{"compound": "CrTaTe4", "system": "sheet", "method": "RPBE", "magnetization M [Bohr magnetons per atom]": 0.5}